Simulation summary

Within LAK on r²SCAN geometries, an O atom (bonded to 1 In and 2 Ga; 2.02 Å from the defect) at an O vacancy (charge +2; the missing O was bonded to 1 In, 2 Ga and 1 Zn; nearest metals Ga at 2.2 Å, Ga at 2.2 Å, In at 2.3 Å, Zn at 2.7 Å and In at 3.3 Å) in InGaZnO4 with an amorphous structure (remark: such values missed their lab check; a learned potential made the glass) is found to have a C_Q (e²qQ/h) of ¹⁷O of 4.38 MHz.